Calculated properties

harmonic transition-state theory on optB88-vdW//rev-vdW-DF2 gives the reaction Ir(C2H4)2(Cp)* → Ir(C2H4)(Cp)* + C2H4* on Ir(111) precovered with 5.0 O per nm² (in-plane cell area 1.61 nm²) (remark: the same calculation in rev-vdW-DF2 missed its lab check on clean surfaces' barriers; any barrier to entering the layer is left out; may be too fast, as any rise to the separated fragments isn't counted) a log10(reaction probability per collision from the gas) at 300 °C, site blocking by the layer ignored of -4.4.

harmonic transition-state theory on rev-vdW-DF2 predicts that the elementary step HCOOH* → HCOO* + H* on CH2CHCH2-covered Rh(211) with 2.8 preadsorbed CH2CHCH2 per nm² (in-plane cell area 1.07 nm²) (remark: this method missed its lab check on clean surfaces' barriers; any barrier to entering the layer is left out) has a log10(reaction probability per collision from the gas) at 300 °C, site blocking by the layer ignored of -0.1.

harmonic transition-state theory on r2SCAN+rVV10//rev-vdW-DF2 gives H2 dissociation (H2* → 2 H*) on Mo(110) with 4.5 preadsorbed N(CH3)2 per nm² (in-plane cell area 1.12 nm²) (remark: the same calculation in rev-vdW-DF2 missed its lab check on clean surfaces' barriers; the layer rearranges into a higher form than its reference, and a lower one may exist; any barrier to entering the layer is left out; no saddle, as the path falls straight to the products) a log10(reaction probability per collision from the gas) at 300 °C, site blocking by the layer ignored of -0.2.

harmonic transition-state theory on RPBE//rev-vdW-DF2 gives the elementary step CH3CH2I* → C2H5* + I* on CO-covered Ru(0001) with 9.8 preadsorbed CO per nm² (in-plane cell area 1.02 nm²) (remark: any barrier to entering the layer is left out) a log10(reaction probability per collision from the gas) at 300 °C, site blocking by the layer ignored of -16.2.

harmonic transition-state theory on r2SCAN+rVV10//rev-vdW-DF2 predicts that the reaction TiCpCl3* → TiCpCl2* + Cl* on Al-terminated γ-TiAl(110) precovered with 17.5 Al per nm² (in-plane cell area 1.37 nm²) (remark: the same calculation in rev-vdW-DF2 missed its lab check on clean surfaces' barriers; the energy of spin polarization is rev-vdW-DF2's; the slab's lower magnetic state isn't used; may be too fast, as any rise to the separated fragments isn't counted) has a log10 γ at 300 °C, γ = reaction probability per gas-surface collision of 0.0.

harmonic transition-state theory on optB88-vdW//rev-vdW-DF2 predicts that Si3H8(ads) → SiH3SiHSiH3(ads) + H(ads) on Si-terminated tetragonal WSi2(112), CO-precovered at 9.6 nm⁻² (in-plane cell area 1.24 nm²) (remark: the same calculation in rev-vdW-DF2 missed its lab check on clean surfaces' barriers; the layer has a lower arrangement that the search missed; the surface itself rearranges; counts from the reactant's rearranged layer; the top may be too high, as its layer is in a higher form than the reactant's; the search may have missed a lower arrangement of the layer; may include a further rebuilding of the surface; the layer is metastable) has a log10(reaction probability per collision from the gas) at 300 °C, site blocking by the layer ignored of -19.4.

harmonic transition-state theory on RPBE//rev-vdW-DF2 gives the reaction Ni(CH2CHCH2)(Cp)* → Ni(CH2CCH2)(Cp)* + H* on Si-terminated NiSi2(111) precovered with 5.2 CH2CHCH2 per nm² (in-plane cell area 1.15 nm²) (remark: the layer has a lower arrangement that the search missed; the surface itself rearranges; counts from the reactant's rearranged layer; the top may be too high, as its layer is in a higher form than the reactant's; the search may have missed a lower arrangement of the layer; may be too fast, as any rise to the separated fragments isn't counted) a log10(reaction probability per collision from the gas) at 300 °C, site blocking by the layer ignored of -39.4.

harmonic transition-state theory on rev-vdW-DF2 predicts that the reaction SiH3Cl* → SiH3* + Cl* on Ni/Si-terminated NiSi(111) precovered with 8.6 CO per nm² (1.16 nm² cell) (remark: this method missed its lab check on clean surfaces' barriers; the barrier may be too high, as the path starts above the reactants' lowest state; the surface itself rearranges; the layer rearranges into a higher form than its reference, and a lower one may exist) has a log10(reaction probability per collision from the gas) at 300 °C, site blocking by the layer ignored of -18.6.

harmonic transition-state theory on optB88-vdW//rev-vdW-DF2 gives Co(CH2CHCH2)(CO)3* → Co(CH2CHCH2)(CO)2* + CO* on Co-precovered, Si-terminated CoSi2(111) (6.1 Co/nm²) (in-plane cell area 1.49 nm²) (remark: the same calculation in rev-vdW-DF2 missed its lab check on clean surfaces' barriers; the barrier may be far too high, as the path may not begin at the reactant's lowest pose; may be too fast, as any rise to the separated fragments isn't counted) a log10 γ at 300 °C, γ = reaction probability per gas-surface collision of 0.0.

harmonic transition-state theory on optB88-vdW//rev-vdW-DF2 gives the reaction Co(CO)4* → Co(CO)3* + CO* on Co/Si-terminated CoSi(100) precovered with 5.1 CH3 per nm² (1.17 nm² cell) (remark: the same calculation in rev-vdW-DF2 missed its lab check on clean surfaces' barriers; the barrier may be too low, as DFT didn't follow the whole path; no saddle was found on the path; may be too fast, as any rise to the separated fragments isn't counted) a log10(reaction probability per collision from the gas) at 300 °C, site blocking by the layer ignored of 0.0.

harmonic transition-state theory on RPBE//rev-vdW-DF2 predicts that the reaction Ti(N(CH3)2)3(Cp)* → Ti(N(CH3)2)2(Cp)* + N(CH3)2* on Si-terminated C54-TiSi2(111) precovered with 4.4 I per nm² (in-plane cell area 1.82 nm²) (remark: the layer rearranges into a higher form than its reference, and a lower one may exist; may be too fast, as any rise to the separated fragments isn't counted) has a log10(reaction probability per collision from the gas) at 300 °C, site blocking by the layer ignored of -30.6.

harmonic transition-state theory on r2SCAN+rVV10//rev-vdW-DF2 gives the Si2H6* → SiH3SiH2* + H* step on Si-terminated Mo3Si(110) at a CO precoverage of 3.0 nm⁻² (in-plane cell area 1.35 nm²) (remark: the same calculation in rev-vdW-DF2 missed its lab check on clean surfaces' barriers; the saddle has no imaginary mode on a rigid slab) a log10(reaction probability per collision from the gas) at 300 °C, site blocking by the layer ignored of 0.0.

harmonic transition-state theory on r2SCAN+rVV10//rev-vdW-DF2 gives the reaction SiH3CH3* → CH3* + SiH3* on Si-terminated MnP-type RhSi(011) (axes b < a < c) precovered with 10.1 F per nm² (in-plane cell area 1.58 nm²) (remark: the same calculation in rev-vdW-DF2 missed its lab check on clean surfaces' barriers; the layer has a lower arrangement that the search missed; the saddle has no imaginary mode on a rigid slab; the surface itself rearranges; counts from the reactant's rearranged layer; the top may be too high, as its layer is in a higher form than the reactant's; may include a further rebuilding of the surface) a log10(reaction probability per collision from the gas) at 300 °C, site blocking by the layer ignored of -12.7.

harmonic transition-state theory on rev-vdW-DF2 gives AlI3* → AlI2* + I* on F-precovered Al/Ir-terminated IrAl(110) (9.8 F/nm²) (in-plane cell area 1.02 nm²) (remark: this method missed its lab check on clean surfaces' barriers; the layer has a lower arrangement that the search missed; the barrier may be too high, as the path starts above the reactants' lowest state; the saddle has no imaginary mode on a rigid slab; the surface itself rearranges; the layer rearranges into a higher form than its reference, and a lower one may exist; the search may have missed a lower arrangement of the layer; may include a further rebuilding of the surface; may be too fast, as any rise to the separated fragments isn't counted) a log10(reaction probability per collision from the gas) at 300 °C, site blocking by the layer ignored of 0.0.

harmonic transition-state theory on optB88-vdW//rev-vdW-DF2 predicts that the reaction Cu(P(CH3)3)(acac)* → Cu(CH3C(O)CHC(CH2)O)(P(CH3)3)* + H* on Al-terminated θ-CuAl2(001) precovered with 2.7 CH3CH(CH2)CH3 per nm² (1.83 nm² cell, acac: acetylacetonate) (remark: the same calculation in rev-vdW-DF2 missed its lab check on clean surfaces' barriers; the surface itself rearranges; the layer rearranges into a higher form than its reference, and a lower one may exist; the search may have missed a lower arrangement of the layer; may be too fast, as any rise to the separated fragments isn't counted) has a log10(reaction probability per collision from the gas) at 300 °C, site blocking by the layer ignored of 0.0.

harmonic transition-state theory on RPBE//rev-vdW-DF2 predicts that the splitting of surface-bound AlCl3 into surface-bound AlCl2 and Cl on the Al/Ni-terminated (110) face of NiAl already carrying 8.5 CO adsorbates per square nanometer (in-plane cell area 0.94 nm²) (remark: the barrier may be too high, as the path starts above the reactants' lowest state; the saddle has no imaginary mode on a rigid slab; any barrier to entering the layer is left out; may be too fast, as any rise to the separated fragments isn't counted) has a log10(reaction probability per collision from the gas) at 300 °C, site blocking by the layer ignored of -22.2.